DFT results

| Formula | System | Theory | Remark | Harmonic wavenumber of the band's lowest mode [cm-1] | Harmonic wavenumber of the band's highest mode [cm-1] |
|---|---|---|---|---|---|
| α-cristobalite SiO2(101) with 4.9 single silanols per nm² | band of the antisymmetric C-H stretch of CH3 bonded to N (the higher in wavenumber of 2 such; 9 modes per cell) at the reacting site after the step Zn-O-H* + Hf(NMe2)4 → Zn-O-Hf(NMe2)3* + HNMe2 (earlier: ZnMe2 binds at O-H and loses Me as CH4, then H2O replaces the grafted group's Me with OH, releasing CH4), 1.6 nm² cell | r2SCAN+rVV10 | such values missed their lab check in r2SCAN+rVV10; the product may have lower forms | 2995 | 3087 |
| H/Si(110) (H-capped everywhere but the reacting site) | band of the bend of SiH bonded to three Si (2 modes per cell) beside the reacting site before the step Si2H6(g) → SiH3* + SiH3* (at two bonded surface atoms (bare Si and bare Ge)), cell area 1.3 nm² | r2SCAN+rVV10 | - | 623 | 632 |